First-principles data

Q: What does DFT (r2SCAN) give for a Zn atom (neighbours O at 1.89, 2.00 and 2.00 Å; H at 1.66 Å; nearest metal Zn at 2.79 Å; 1.66 Å from the defect) at two interstitial H from a split H2 (charge 0; as one H on metal and a hydroxyl; the metals nearest to either H are Zn at 1.7 Å, Zn at 1.7 Å, Zn at 2.3 Å, Ga at 2.4 Å and Ga at 2.6 Å) in amorphous InGaZnO4 of low density (5.53 g/cm³) (remark: not checked against measurements; a learned potential made the glass; with the core hole its sign may differ)?
A: The initial-state Zn 1s binding-energy shift (relative to its element's mean in the defect-free film) is 0.15 eV and the initial-state Zn 1s binding-energy shift (relative to the same atom without the defect) is 0.07 eV.

Task: estimate the DFT (r2SCAN) result for a Zn atom (bonded to 4 O; 3.12 Å from the defect) at an O vacancy (charge 0; the missing O was bonded to 1 Ga and 3 Zn; nearest metals Ga at 1.5 Å, Zn at 1.6 Å, Zn at 2.7 Å, Zn at 2.8 Å and Zn at 3.1 Å) in amorphous Ga-Zn-O with Ga:Zn = 1:5 (remark: not checked against measurements; a learned potential made the glass; with the core hole its sign may differ).
Answer: initial-state Zn 1s binding-energy shift (relative to its element's mean in the defect-free film) 0.02 eV and initial-state Zn 1s binding-energy shift (relative to the same atom without the defect) -0.11 eV

Task: estimate the DFT (r2SCAN) result for a Zn atom (bonded to 4 O; 3.05 Å from the defect) at interstitial H (charge -1; as H on metal; nearest metals Zn at 1.7 Å, Zn at 1.9 Å, In at 2.3 Å, Ga at 2.4 Å and Zn at 3.1 Å) in amorphous In-Ga-Zn-O (In:Ga:Zn = 5:1:3) (remark: not checked against measurements; a learned potential made the glass; usually not the lowest form at this charge; without the cell's charged background, about 0.2 eV higher per unit of positive charge; with the core hole its sign may differ).
Answer: initial-state Zn 1s binding-energy shift (relative to its element's mean in the defect-free film) -0.09 eV and initial-state Zn 1s binding-energy shift (relative to the same atom without the defect) 0.04 eV

Task: estimate the DFT (r2SCAN) result for a Zn atom (bonded to 5 O; to 4 O without the defect; 3.19 Å from the defect) at interstitial H (charge -1; as a hydroxyl; nearest metals Ga at 2.3 Å, Zn at 2.4 Å, Ga at 2.6 Å, Ga at 3.1 Å and Zn at 3.2 Å) in amorphous Ga-Zn-O with Ga:Zn = 5:1 (remark: not checked against measurements; a learned potential made the glass; metals trap two of the electrons; without the cell's charged background, about 0.2 eV higher per unit of positive charge; with the core hole its sign may differ).
Answer: initial-state Zn 1s binding-energy shift (relative to its element's mean in the defect-free film) 0.02 eV and initial-state Zn 1s binding-energy shift (relative to the same atom without the defect) 0.11 eV

Task: estimate the DFT (r2SCAN) result for a Zn atom (bonded to 4 O; 3.58 Å from the defect) at interstitial H (charge -1; as H on metal; nearest metals Ga at 1.6 Å, Ga at 2.0 Å, Ga at 2.9 Å, In at 3.0 Å and Zn at 3.3 Å) in amorphous In-Ga-Zn-O (In:Ga:Zn = 1:3:6) (remark: not checked against measurements; a learned potential made the glass; usually not the lowest form at this charge; without the cell's charged background, about 0.2 eV higher per unit of positive charge; with the core hole its sign may differ).
Answer: initial-state Zn 1s binding-energy shift (relative to its element's mean in the defect-free film) -0.18 eV and initial-state Zn 1s binding-energy shift (relative to the same atom without the defect) 0.23 eV

Q: What does DFT (r2SCAN) give for a Zn atom (bonded to 4 O; 3.40 Å from the defect) at interstitial H (charge -1; as a hydroxyl; nearest metals In at 2.6 Å, Zn at 2.7 Å, In at 2.7 Å, Zn at 2.9 Å and Zn at 2.9 Å) in amorphous In-Zn oxide (In:Zn = 1:3) (remark: not checked against measurements; a learned potential made the glass; it may ionize in a larger cell; metals trap two of the electrons, and in HSE06 such forms are almost never as stable as charge +1; includes a lasting rearrangement of the glass; without the cell's charged background, about 0.2 eV higher per unit of positive charge; with the core hole its sign may differ)?
A: The initial-state Zn 1s binding-energy shift (relative to its element's mean in the defect-free film) is -0.34 eV and the initial-state Zn 1s binding-energy shift (relative to the same atom without the defect) is -0.01 eV.

Q: What does DFT (r2SCAN) give for a Zn atom (bonded to 4 O; 3.94 Å from the defect) at an O vacancy holding one H (charge -1; as H on metal; the missing O was bonded to 1 In, 1 Ga and 1 Zn; nearest metals Ga at 1.5 Å, Zn at 1.9 Å, In at 2.0 Å, Zn at 3.4 Å and Zn at 3.7 Å) in amorphous In-Ga-Zn-O (In:Ga:Zn = 2:1:2) (remark: not checked against measurements; a learned potential made the glass; it may ionize in a larger cell; metals trap two of the electrons, and in HSE06 such forms are almost never as stable as charge +1; without the cell's charged background, about 0.2 eV higher per unit of positive charge; with the core hole its sign may differ)?
A: The initial-state Zn 1s binding-energy shift (relative to its element's mean in the defect-free film) is 0.34 eV and the initial-state Zn 1s binding-energy shift (relative to the same atom without the defect) is -0.13 eV.

Task: estimate the DFT (r2SCAN) result for a Zn atom (neighbours O at 1.97, 1.99 and 2.08 Å; H at 1.60 Å; nearest metal Zn at 2.88 Å; 1.6 Å from the defect) at an O vacancy holding one H (charge -1; as H on metal; the missing O was bonded to 1 In and 2 Zn; nearest metals Zn at 1.7 Å, Zn at 1.9 Å, In at 2.3 Å, Ga at 3.3 Å and Ga at 3.7 Å) in amorphous In-Ga-Zn-O (In:Ga:Zn = 1:2:1) (remark: not checked against measurements; a learned potential made the glass; metals trap two of the electrons, and in HSE06 such forms are almost never as stable as charge +1; without the cell's charged background, about 0.2 eV higher per unit of positive charge; with the core hole its sign may differ).
Answer: initial-state Zn 1s binding-energy shift (relative to its element's mean in the defect-free film) 0.64 eV and initial-state Zn 1s binding-energy shift (relative to the same atom without the defect) 0.73 eV

Task: estimate the DFT (r2SCAN) result for a Zn atom (bonded to 5 O; 2.94 Å from the defect) at an O vacancy holding one H (charge +1; as H on metal; the missing O was bonded to 2 In and 2 Ga; nearest metals In at 2.1 Å, Ga at 2.2 Å, Ga at 2.4 Å, In at 2.5 Å and Zn at 2.9 Å) in amorphous In-Ga-Zn-O (In:Ga:Zn = 2:3:1) (remark: not checked against measurements; a learned potential made the glass; without the cell's charged background, about 0.2 eV higher per unit of positive charge; with the core hole its sign may differ).
Answer: initial-state Zn 1s binding-energy shift (relative to its element's mean in the defect-free film) -0.14 eV and initial-state Zn 1s binding-energy shift (relative to the same atom without the defect) -0.29 eV

Task: estimate the DFT (r2SCAN) result for a Zn atom (bonded to 4 O; 3.94 Å from the defect) at interstitial H (charge -1; as H on metal; nearest metals Ga at 1.6 Å, In at 2.2 Å, Zn at 2.6 Å, Zn at 2.7 Å and Ga at 3.6 Å) in amorphous In-Ga-Zn-O (In:Ga:Zn = 1:1:2) (remark: not checked against measurements; a learned potential made the glass; usually not the lowest form at this charge; includes a lasting rearrangement of the glass; without the cell's charged background, about 0.2 eV higher per unit of positive charge; with the core hole its sign may differ).
Answer: initial-state Zn 1s binding-energy shift (relative to its element's mean in the defect-free film) -0.21 eV and initial-state Zn 1s binding-energy shift (relative to the same atom without the defect) -0.10 eV

Q: What does DFT (r2SCAN) give for a Zn atom (bonded to 4 O; 3.41 Å from the defect) at interstitial H (charge -1; as a hydroxyl; nearest metals Zn at 2.2 Å, Zn at 2.5 Å, Zn at 2.6 Å, In at 2.8 Å and In at 2.9 Å) in amorphous In-Zn oxide (In:Zn = 1:2) (remark: not checked against measurements; a learned potential made the glass; it may ionize in a larger cell; metals trap two of the electrons, and in HSE06 such forms are almost never as stable as charge +1; without the cell's charged background, about 0.2 eV higher per unit of positive charge; with the core hole its sign may differ)?
A: The initial-state Zn 1s binding-energy shift (relative to its element's mean in the defect-free film) is 0.00 eV and the initial-state Zn 1s binding-energy shift (relative to the same atom without the defect) is 0.08 eV.

Q: What does DFT (r2SCAN) give for a Zn atom (bonded to 3 O and 1 H; to 3 O without the defect; 1.64 Å from the defect) at interstitial H (charge -1; as H on metal; nearest metals Zn at 1.6 Å, Zn at 1.6 Å, Ga at 2.7 Å, Ga at 3.0 Å and Ga at 3.4 Å) in amorphous Ga-Zn oxide (Ga:Zn = 1:1) (remark: not checked against measurements; a learned potential made the glass; usually not the lowest form at this charge; includes a lasting rearrangement of the glass; without the cell's charged background, about 0.2 eV higher per unit of positive charge; with the core hole its sign may differ)?
A: The initial-state Zn 1s binding-energy shift (relative to its element's mean in the defect-free film) is 0.64 eV and the initial-state Zn 1s binding-energy shift (relative to the same atom without the defect) is -0.13 eV.

Task: estimate the DFT (r2SCAN) result for a Zn atom (bonded to 4 O; 3.89 Å from the defect) at an O vacancy holding one H (charge +1; as H on metal; the missing O was bonded to 1 Ga and 2 Zn; nearest metals Ga at 1.7 Å, Zn at 1.9 Å, Zn at 3.3 Å, Zn at 3.3 Å and Ga at 3.3 Å) in amorphous Ga-Zn-O with Ga:Zn = 1:2 (remark: not checked against measurements; a learned potential made the glass; without the cell's charged background, about 0.2 eV higher per unit of positive charge; with the core hole its sign may differ).
Answer: initial-state Zn 1s binding-energy shift (relative to its element's mean in the defect-free film) 0.17 eV and initial-state Zn 1s binding-energy shift (relative to the same atom without the defect) 0.03 eV

Q: What does DFT (r2SCAN) give for a Zn atom (neighbours O at 1.96, 1.97, 2.02 and 2.06 Å; nearest metal Zn at 2.67 Å) in amorphous In-Ga-Zn-O (In:Ga:Zn = 2:1:3) (defect-free, quenched sample 3) (remark: not checked against measurements; a learned potential made the glass)?
A: The initial-state Zn 1s binding-energy shift (relative to its element's mean in the defect-free film) is 0.41 eV.